Calculated properties

| formula | case | theory | remark | core-level Hf 4f7/2 binding energy (from the vacuum level of the adsorbate-free surface, calibrated to one measured line) [eV] |
|---|---|---|---|---|
| hydroxyl-covered monoclinic HfO2(-111) with OH densities of 2.3 nm⁻² (terminal) and 2.3 nm⁻² (bridging) | surface Hf atom (bonded to 6 O, and to O of the adsorbate; 1.8 Å below the adsorbate-free surface's top heavy atom; one of 2 alike) beside reacted tBuCOOH (split into C5H9O2 (on Hf) and H (on O)), surface coverage 0.76 nm⁻² | PBEsol ΔSCF on r2SCAN+rVV10 geometries | its lab check passed, but had no case like this; its calibration, in a metal, may not carry over; other products may be lower; less sure for a transition metal in a compound | 21.07 |